reaction Ru(CH2CHCH2)2(cod)* + O* → Ru(CH2CHCH2)2* + cyclo[CH(O)CH2CH2CHCHCH2CH2CH]* on Ru(0001), cod: 1,5-cyclooctadiene / optB88-vdW//rev-vdW-DF2 (remark: the same calculation in rev-vdW-DF2 missed its lab check; only an estimate, as no saddle converged) / barrier height from the separately adsorbed reactants 1.89 eV
conversion of adsorbed MoOCl3 and adsorbed aluminum into adsorbed MoOCl2 and adsorbed AlCl on Mo(110) / r2SCAN+rVV10//rev-vdW-DF2 (remark: the same calculation in rev-vdW-DF2 missed its lab check; the saddle is mainly another motion than the bond's breaking; further bonds break past the saddle) / barrier height from the separately adsorbed reactants 0.64 eV
the reaction Ir(cod)(Cp)* + H* → Ir(cod)* + CpH* on Ir(111), cod: 1,5-cyclooctadiene / optB88-vdW//rev-vdW-DF2 (remark: the same calculation in rev-vdW-DF2 missed its lab check; the path may rise further; only an estimate, as no saddle converged) / barrier height from the separately adsorbed reactants 1.26 eV
reaction Rh(CH2CHCHCH2)(Cp)* + O* → Rh(cyclo[CCHCHCHCH])(CH2CHCHCH2)* + OH* on Rh(211) / rev-vdW-DF2 (remark: this method missed its lab check; DFT didn't follow the whole path) / barrier height from the separately adsorbed reactants 1.64 eV
conversion of adsorbed CHCHCHCHCH and adsorbed oxygen into adsorbed CHCHCHCCH and adsorbed OH on Cu(111) / r2SCAN+rVV10//rev-vdW-DF2 (remark: the same calculation in rev-vdW-DF2 missed its lab check) / barrier height from the separately adsorbed reactants 1.45 eV